Simulation summary

Calculations on tetragonal Rb2MoCl4Br2 (I4/mmm, #139) with PET-OMat-S (machine-learned potential) yield an elastic Debye temperature θ_D of 120.6 K.
Calculations on Sr2Pd6Sn (C2/m) with PBEsol yield an elastic Debye temperature θ_D of 246.5 K.